First-principles data

1. GaSbN2 (P3m1), under 0.5 GPa: vdW-DF2 lowest optical-branch frequency at the BZ center (negative for an imaginary mode) 64.36 cm^-1
2. zinc-blende GaN (F-43m), (001)-plane biaxial strain: +1.2%: PBE+D3(BJ)-ATM lowest optical-branch frequency at the BZ center (negative for an imaginary mode) 517.1 cm^-1, average high-frequency dielectric constant 6.101; vs experimental value: unstrained GaN (zinc blende, F-43m): electronic permittivity 5.35 (single crystal, 300 K)